DFT results

Tl2ReBr6 (C2/m)
functional: r²SCAN+rVV10+SOC
remark: not the ground state
maximum local spin moment: 2.380 μB
magnitude of the largest atomic orbital magnetic moment: 0.011 μB

tetragonal CaPd4Bi2 (#136)
functional: GGA-PBEsol
remark: without LO-TO splitting
maximum zone-center phonon frequency (no LO-TO splitting): 185 cm⁻¹

trigonal ordered Mg0.5Hg0.25Zn0.25Te (#156), (11-20) facet, 4.5-Å-thick slab
functional: PET-MAD-S 1.6 (machine-learned potential)
surface energy γ: 0.25 J/m^2

MnBi2GeS6 (R3), neutral S vacancy (2-fold site), 30-atom cell
functional: r²SCAN+rVV10
remark: not the ground state; doubtful: the cells may differ in a second way, such as a distortion that only some of them made, so their differences needn't come from the stated change
total magnetization of the cell: 13.01 μB
maximum local spin moment: 4.287 μB

monoclinic ordered Mg0.5Zn0.5HfN2 (#5)
functional: vdW-DF3-opt2
remark: doubtful: it includes the strain energy of another functional's geometry
enthalpy of mixing ΔH_mix from the I-42d end members ZnHfN2 and MgHfN2: 1.083 meV per atom

monoclinic K2SrCd2O4 (#12), (0 1 0) facet, 5.6-Å-thick slab
functional: HSE
theoretical band gap: 2.70 eV

Li2O (Pnma), (010) surface, 4.6 Å film
functional: optB88-vdW
ionisation energy: 3.94 eV

Rh2ZnGe (Fm-3m), (110) surface, 6.3 Å film
functional: r²SCAN
average nearest-neighbour interatomic distance: 2.544 Å
film thickness (nucleus to nucleus): 4.669 Å
min. internuclear distance: 2.487 Å

SrIn2SnO6 (R3), Ba substituting for Sr, 1 in 4
functional: r²SCAN
a-axis length: 5.638 Å
unit cell dimension c: 14.94 Å
average distance from the dopant site to its 6 nearest neighbors: 2.671 Å
relative change in volume per atom: 0.960 %

tetragonal BaCaBi (#129)
functional: vdW-DF2
theoretical band gap: 0.00 eV

monoclinic In4Al3P4As3 (#8), point defect Sb_P (site 3 of 4), 1 of 12 replaced
functional: GGA-PBEsol
energy of substitution: 0.90 eV

Ba3SrO3 (R3m)
functional: GW (G0W0@HSE06)
theoretical band gap: 0.73 eV

MnAl (Pm-3m), Re substituting for Mn, 1 in 16
functional: r²SCAN
a-axis length: 3.034 Å
average distance from the dopant site to its 8 nearest neighbors: 2.604 Å
relative change in volume per atom: 0.269 %

rhombohedral Ga7N3As4 (#146), point defect V_Ga⁰ (site 3 of 3), relative to the pure elements, supercell of 42 atoms
functional: LDA
remark: doubtful: it includes the strain energy of another functional's geometry
defect formation energy: 3.47 eV

thortveitite-type indium digermanate, point defect Li_Ge, 1 of 6 replaced
functional: DD-PBE0
theoretical maximum bandgap in the neighbourhood of the Fermi energy: 2.310 eV
theoretical E_gap (HOMO-LUMO): 2.310 eV
total magnetization of the cell: 3 μB
maximum local spin moment: 0.856 μB
experimental value: undoped In2Ge2O7 (C2/m): band gap 4.43 eV

CsAgCdTe2 (I-4m2), Bi substituting for Te, 10% Bi
functional: SCAN
theoretical maximum bandgap in the neighbourhood of the Fermi energy: 0.812 eV
theoretical E_gap (HOMO-LUMO): 0.125 eV